| Crystal | Space group | System | Method | Remark | Result |
|---|---|---|---|---|---|
| Rb₂SrSnS₄ (rubidium strontium tin sulfide) | I4̄2m | - | TASK | - | calculated electronic band gap 3.87 eV |
| intermetallic Nb₃Al₅ | Cmmm | - | GAM | - | atomic volume 16.1 Å3/atom |
| Sn₇STe₆ | R3̄m | - | MACE-MPA-0 (machine-learned potential) | - | bulk elastic modulus 40 GPa |
| Mg₂SO | Cmmm | shear strain of +3.6% between the [010] and [100] directions | HSE06 hybrid DFT | - | calculated electronic band gap 3.33 eV |
| Ge3Sn | P3m1 | - | r2SCAN meta-GGA | - | enthalpy of formation 0.07 eV atom⁻¹ |
| TaNi₂PO₇ | Cm | - | HISS | not the ground state; doubtful | hole effective mass m_h* harmonically averaged over directions 3.746 m_e |
| LuScIn₄S₈ (lutetium scandium indium sulfide) | C2/m | - | r2SCAN meta-GGA | - | lowest optical-branch frequency at the BZ center (negative for an imaginary mode) 50.13 cm-1 |
| Pb7SSe5Te | R3m | - | r2SCAN meta-GGA | - | calculated E_g (direct) 0.721 eV |
| CsRb₂InI₆ (cesium rubidium indium iodide) | R3 | - | evGW@r²SCAN | - | calculated electronic band gap 4.64 eV |
| intermetallic Y₃FeNi₂ | P4/mmm | - | HSE06 hybrid DFT | - | DOS within ~0.2 eV of E_F 0.376 states/eV per atom |
| intermetallic NiGa | Cmcm | cell parameters taken from NbGa | r2SCAN meta-GGA | - | lowest optical-branch frequency at the BZ center (negative for an imaginary mode) 49.40 cm-1 |
| intermetallic ScTi₂Ga₄ | I4/mmm | - | DFT-LDA | doubtful: it includes the strain energy of another functional's geometry | enthalpy of formation -0.59 eV atom⁻¹ |